Calculated properties

[r2SCAN+rVV10] cubic YPd3(111) deposited on silica(101) (I-42d): shortest nearest-neighbour distance across the interface = 2.19 Å, dipole potential step across the interface = -0.99 eV